r2SCAN+rVV10 gives MeOH adsorbed on fluorinated anatase TiO2(001), with 4.7 terminal F per nm² (coverage 0.78 per nm², intact) (remark: not checked against measurements; the real surface's reconstruction is left out) an adsorption energy (negative if bound) of -1.27 eV.
DFT-r2SCAN predicts that GaAlAs₂:Te (P-4m2, 6.25% of As sites, [Te] = 1.4×10²¹ cm⁻³) (ordered alloy, periodic array of neutral dopants, at the undoped r2SCAN lattice, no spin-orbit coupling) (remark: the same calculation in HSE06 missed its lab check; the sampled k-points may miss some valleys) has a rise of the absorption edge (undoped host with as many electrons in jellium) of 0.495 eV, an optical effective mass (undoped host with as many electrons in jellium) of 0.365 m_e and a unscreened plasma energy (undoped host with as many electrons in jellium) of 2.27 eV.
optB88-vdW//rev-vdW-DF2 gives the reaction HCOOH* → HCO* + OH* on Rh(211) precovered with 1.7 (MeCp) per nm² (1.78 nm² cell) (remark: not checked against measurements; the layer rearranges into a lower form than its reference; the layer has a lower arrangement that the search missed) a reaction energy (each species adsorbed separately) of -0.59 eV.
transition-state theory with Eckart tunneling on ωB97M-V//ωB97X-D3(BJ) gives the gas-phase formation of GeH₃CH₂CH₃ and AlH(C₂H₅)₂ from GeH₄ and Al(C₂H₅)₃ via ligand exchange (remark: not checked against measurements) a log10 of the reaction probability per collision (100 °C, high-pressure limit) of -20.4, a log10 of the reaction probability per collision (200 °C, high-pressure limit) of -17.1, a log10 of the reaction probability per collision (300 °C, high-pressure limit) of -15.0 and a log10 of the reaction probability per collision (400 °C, high-pressure limit) of -13.4.
HSE06 + one-dimensional multiphonon theory predicts that a substitutional N impurity at the O site adjacent to a substitutional Si impurity at the Ga site in monoclinic IGZO in #10 (with its cations ordered, on the O site with 2 Ga + 2 Zn neighbours at a mean 2.03 Å, net spin 1 μB at charge +1 and 0 μB at charge 0) (remark: such values missed their lab check badly, and real capture can be far faster) has a direct multiphonon capture cross-section at 150 K (hole capture at charge 0) of 6.3e-15 cm², a direct multiphonon capture coefficient at 300 K (hole capture at charge 0) of 5.5e-08 cm³/s and an activation energy of the capture cross-section near 300 K (hole capture at charge 0) of 0.01 eV.
DFT-r2SCAN gives an In atom (bonded to 6 O; 3.71 Å from the defect) at an O vacancy holding one H (charge -1; as H on metal; the missing O was bonded to 4 In; nearest metals In at 2.0 Å, In at 2.2 Å, In at 2.3 Å, In at 2.6 Å and Zn at 3.5 Å) in amorphous In-Zn oxide (In:Zn = 2:1) (remark: such values missed their lab check, which had only other elements; a learned potential made the glass; it may ionize in a larger cell; metals trap two of the electrons, and in HSE06 such forms are almost never as stable as charge +1; the sign means little, as η is near 1) a quadrupole coupling C_Q of ¹¹⁵In of 106 MHz and a field-gradient asymmetry η of 0.90.
r2SCAN on HSE06 geometries predicts that a substitutional Al impurity at the Si site adjacent to a substitutional P impurity at the Si site in sinoite (disilicon dinitride oxide) (charge -1, spin 1/2, about C1 symmetry, nucleus: P with 1 O at 1.61 Å and 3 N at 1.71 to 1.89 Å, part of the defect and with the most spin) (remark: this charge is never the stable one) has a net spin on the atom (in its Voronoi cell) of 0.442 electrons.
DFT-HSE06 gives a substitutional Sr impurity at the Sb site in rhombohedral antimony telluride a distance from the Sr atom to its nearest neighbour, Te (charge -1) of 3.24 Å and a displacement of the Sr atom from the lattice site (charge -1) of 0.02 Å.
PBEsol on HSE06 geometries predicts that a substitutional Ca impurity at the Al site adjacent to a substitutional Mg impurity at the Al site in w-aluminum nitride (charge -1, spin 1/2, about Cs symmetry, nucleus: Mg with 4 N at 2.00 to 2.08 Å, part of the defect, 2.08 Å from the atom with the most spin) has a quadrupole coupling eQVzz/h of ²⁵Mg of 9.73 MHz and a net spin on the atom (in its Voronoi cell) of 0.002 electrons.
DFT-r2SCAN gives Cl trapped at a vacancy of Nb in hexagonal niobium diboride in #191 (Cl next to 10 B and 2 Nb, including the vacancy's formation, Cl taken from HCl with release of H2, removed Nb referred to the pure element) (remark: not checked against measurements; the real crystal is probably full of vacancies, unlike this ideal one) a solution energy (without zero-point energy) of 8.55 eV and a solution energy (with zero-point energy) of 8.55 eV.
ωB97X-D3(BJ) gives the reactant complex of the gas-phase reaction Hf(MeCp)2(CH3)2 + Si(OH)2(OSiH3)2 → Hf(OSi(OH)(OSiH3)2)(MeCp)2(CH3) + CH4 (singlet; second reactant: a molecular model of a geminal silanol; surface modeled: silica) a Hf-C distance (bond that the reaction breaks) of 2.28 Å, a Hf-C Mayer bond order (bond that the reaction breaks) of 1.02, a H-O distance (bond that the reaction breaks) of 0.97 Å, a H-O Mayer bond order (bond that the reaction breaks) of 0.88, a Hf-O distance (bond that the reaction forms) of 4.07 Å and a Hf-O Mayer bond order (bond that the reaction forms) of 0.00.
RPBE on r2SCAN geometries predicts that Zn on Pd's site in Pd2Si in P-62m (the lowest of the inequivalent sites) (remark: not checked against measurements) has a solution energy (against bulk Zn and bulk Pd) of 0.73 eV.
r2SCAN+rVV10 gives a Cl atom (in BCl; bonded to B; accepting an H bond from O) of the adsorbed product of the step O-H* + O-BCl2* → (O)2BCl* + HCl (earlier: BCl3 binds at O-H and loses Cl as HCl) on low-cristobalite SiO₂ (101) facet terminated by single silanols at 4.9/nm² (coverage 0.61 per nm²) (remark: the product may have lower forms) a bond length Cl-B of 1.79 Å, a hydrogen-bond length from H to its acceptor (accepted from O) of 2.52 Å and a height above the adsorbate-free surface's top heavy atom of 1.9 Å.
DFT-r2SCAN gives Ti2N in P42/mnm (anti-rutile-type structure, in tension along [001], other stresses relaxed) a distance between the Ti-N neighbours that the load stretches most (at 0% tensile strain) of 2.072 Å, a distance between the Ti-N neighbours that the load stretches most (at 1% tensile strain) of 2.081 Å, a distance between the Ti-N neighbours that the load stretches most (at 2.5% tensile strain) of 2.095 Å, a distance between the Ti-N neighbours that the load stretches most (at 5% tensile strain) of 2.122 Å, a distance between the Ti-N neighbours that the load stretches most (at 7.5% tensile strain) of 2.149 Å and a distance between the Ti-N neighbours that the load stretches most (at 10% tensile strain) of 2.177 Å.
HSE06 ΔSCF predicts that a Si atom (bonded to 1 O at 1.67 Å, 1 N at 1.71 Å and 2 Si at 2.30 to 2.32 Å; bonded to the added N; 0.7 Å into the Si from the Si/SiO2 interface at the channel's upper face) at a Si dangling bond (backed by two Si and one O) with added NH2 (charge 0; 0.2 Å into the amorphous SiO2 from the Si/SiO2 interface at the channel's upper face) in a stack of HfO2/SiO2 on Si(001) (remark: atoms' shifts narrowly missed their lab check; one small model of the interface; the frozen core made Si's shifts 12% too large in test molecules) has a core-level Si 2p binding-energy shift (relative to the mean line inside the Si without the defect) of 1.09 eV.
rev-vdW-DF2 with HSE06 band edges predicts that a substitutional Ag impurity at the Zr site in rhombohedral PZT 50/50 in #160 (with the pure elements as reservoirs) (remark: not checked against measurements) has a formation energy with Fermi level in mid gap of 8.84 eV and a most stable charge with Fermi level in mid gap of -3 e.
DFT-HSE06 predicts that interstitial Si in 3C-SiC in F-43m (net spin 1 μB at charge +3 and 2 μB at charge +2) (remark: the spin is unsure; depends on the cell's size) has a transition level above valence band (+3/+2) of 1.72 eV and a transition level below conduction band (+3/+2) of 0.50 eV.
RPBE on rescaled r2SCAN geometries predicts that interstitial Br in TiAlN2 in I41/amd (Br takes a site of N and pushes that atom out, under 1 bar of Br2, if no compound forms) (remark: not checked against measurements; the small cell strains the interstitial, raising its energy) has a log10 of the solubility in Br atoms per host atom (100 °C) of -134.2, a log10 of the solubility in Br atoms per host atom (400 °C) of -76.6 and a log10 of the solubility in Br atoms per host atom (800 °C) of -49.8.
DFT-PBEsol predicts that calcium-doped HfO₂, antipolar orthorhombic phase (Pbca), 6.25% of cation sites doped, 3.12% of oxygen sites vacant as compensation (clamped to the polar phase's (111) plane at -2% biaxial strain, in its own lowest orientation, one quasi-random Hf30Ca2O62 cell) (remark: not checked against measurements) has an energy relative to the polar Pca21 film of -23.8 meV per formula unit.
ωB97X-D3(BJ) predicts that gaseous Mg(EtCp)(NH2) (name: amido(ethylcyclopentadienyl)magnesium) has a Hirshfeld charge on the Mg atom of 0.56 e, a Hirshfeld charge on the ethylcyclopentadienyl ligand of -0.19 e and a Hirshfeld charge on the amido ligand of -0.36 e.
ωB97X-D3(BJ) gives the gas-phase protolysis MoCp2Cl2 + N2H4 → Mo(NH2NH)Cp2Cl + HCl a Mo-N distance (new bond in the first product) of 2.00 Å, a Mo-N Mayer bond order (new bond in the first product) of 1.04, a Hirshfeld charge on the Mo in the first product of 0.54 e, a H-Cl distance (new bond in the second product) of 1.28 Å and a H-Cl Mayer bond order (new bond in the second product) of 0.99.
optB88-vdW//rev-vdW-DF2 gives SiCl₃N(C(CH₃)(NCH₃))(CH₃) adsorbed on the mixed Co/Si-terminated CoSi₂(110) surface (remark: the same calculation in rev-vdW-DF2 missed its lab check; a lower, chelated state may have been missed) an adsorption energy (negative if bound) of -0.87 eV and a formation energy (against CH4(g), NH3(g), SiH4(g), HCl(g) and H2(g)) of 0.44 eV.
rev-vdW-DF2 gives CH2OH adsorbed on Ir(111) precovered with 1.9 (Cp) per nm² (1.61 nm² cell) (remark: this method missed its lab check on clean surfaces; the layer has a lower arrangement that the search missed; the clean surface's cell may differ in width) a change in adsorption energy from the clean surface (positive if weaker) of 0.16 eV.
LAK + Landauer transport predicts that Ti at the Σ5 (310)[001] symmetric tilt grain boundary in bcc W (substituting for W, 3.15 solute atoms per nm²) (remark: the same calculation in r2SCAN missed its lab check on pure metals' clean boundaries; the solute hardly binds there; the solute's site lies off the boundary plane; may not be converged) has a specific resistance added to the clean boundary's of 0.2 fΩ m², a specific resistance of 1.48 fΩ m², a mean electron reflection probability of 53.2 % and a Landauer conductance per area of 0.3588 ×10¹⁵ S/m².
DFT-HSE06 predicts that a substitutional Hf impurity at the Al site adjacent to a substitutional Zn impurity at the Al site in corundum (alumina) (charge +1, spin 1/2, about C1 symmetry, nucleus: Zn with 6 O at 1.91 to 2.19 Å, part of the defect, 1.95 Å from the atom with the most spin) (remark: HSE06, which gave the structure, may spread the hole too far; the isotropic part lacks core polarization) has a principal ⁶⁷Zn hyperfine value (smallest in size) of -37.2 MHz, a principal ⁶⁷Zn hyperfine value (middle in size) of -79.9 MHz and a principal ⁶⁷Zn hyperfine value (largest in size) of -88.1 MHz.
RPBE on r2SCAN geometries gives a substitutional Pd impurity at the N site in hexagonal Ti₂AlN in #194 (remark: not checked against measurements) a solution energy (against bulk Pd and N2) of 7.00 eV.
B3LYP-D4/C-PCM gives intermediate 3 for the OH⁻-mediated scission of the Si–O bond in SiF₃–OSi(OH)₃ (model cluster for SiO₂) in water (6 further explicit waters, etchant at 1 mol/L, associative path; at this point: adduct) a Si-O distance (bond to the leaving group) of 1.706 Å.
r2SCAN ΔSCF on HSE06 geometries predicts that an O atom (bonded to 1 Al at 1.79 Å, 1 Ga at 1.80 Å and 1 In at 2.23 Å; 2.4 Å from the defect's centre; 0.4 Å into the amorphous InGaZnO4 from the interface) at an O vacancy (charge +2; 0.2 Å into the amorphous InGaZnO4 from the interface) in a stack of non-crystalline Al₂O₃ layer over a non-crystalline InGaZnO₄ underlayer (remark: atoms' shifts narrowly missed their lab check; one small model of the interface; includes a wider rearrangement of the stack; not converged with the cell's size) has a core-level O 1s binding-energy shift (relative to the same atom without the defect) of 0.86 eV.
DFT-PBEsol predicts that polar orthorhombic (Pca21) HfO2 with Gd on 6.25% of the cation sites and compensating vacancies on 1.56% of the O sites ((001) film at -2% biaxial strain, one quasi-random Hf30Gd2O63 cell, uniform polarization reversal through the tetragonal structure) (remark: the same calculation in r2SCAN+rVV10 missed its lab check; real films switch at far lower fields) has an intrinsic coercive field from the path's steepest slope (forward) of 15.4 MV/cm and an intrinsic coercive field from the path's steepest slope (backward) of 9.3 MV/cm.
r2SCAN+rVV10//rev-vdW-DF2 predicts that the fragmentation of adsorbed SiHCl₃ into adsorbed SiHCl₂ and one chlorine adatom on the Si-terminated (112) face of tetragonal WSi₂ with silicon predeposited at an areal density of 14.5 atoms/nm² (1.24 nm² cell) (remark: the same calculation in rev-vdW-DF2 missed its lab check on clean surfaces' barriers; an adsorbed state may be short-lived; the search may have missed a lower arrangement of the layer; the saddle is mainly another motion than the bond's breaking) has an activation barrier from the adsorbed reactant of 0.44 eV.
HSE06 on r2SCAN geometries predicts that a Ga atom (bonded to 4 O; to 5 O without the defect; 1.86 Å from the defect) at an O vacancy (charge 0; the missing O was bonded to 1 In and 2 Ga; nearest metals Ga at 1.6 Å, In at 1.7 Å, Ga at 1.9 Å, Ga at 3.0 Å and Ga at 3.4 Å) in amorphous In-Ga oxide (In:Ga = 1:2) (remark: such values missed their lab check; a learned potential made the glass) has a quadrupole coupling C_Q of ⁷¹Ga of -16.3 MHz.
DFT-r2SCAN predicts that In-La co-doped h-BN-like AlN (12.5% In, 12.5% La of cation sites), constrained to be planar (stress-free, one quasi-random Al36In6La6N48 cell) (remark: not checked against measurements) has an energy relative to the wurtzite phase of 311.3 meV per formula unit.